r²SCAN on HSE06 geometries run on β-trisilicon tetranitride, O_i–Al_Si center, charge +1, spin 1, about C1 symmetry, nucleus: N with 3 Si at 1.74 to 1.76 Å, 2.8 Å from the atom with the most spin (remark: in a test radical the isotropic part was over 25% off the all-electron value) finished: isotropic hyperfine parameter A_iso of ¹⁴N = 5.45 MHz, dipolar hyperfine coupling T of ¹⁴N (A∥ = A_iso + 2T) = 3.87 MHz
DD-PBE0 on HSE06 geometries run on wurtzite GaN (space group P63mc), Ge on Ga's site next to a vacancy of Ga, charge 0, spin 1, about C1 symmetry, nucleus: N with 3 Ga at 1.92 to 1.93 Å, 3.6 Å from the atom with the most spin finished: isotropic hyperfine parameter A_iso of ¹⁴N = 16.9 MHz, dipolar hyperfine coupling T of ¹⁴N (A∥ = A_iso + 2T) = 18.4 MHz, C_Q(¹⁴N) = 3.80 MHz, spin-up minus spin-down electron count in the atom's Voronoi cell = 0.800 electrons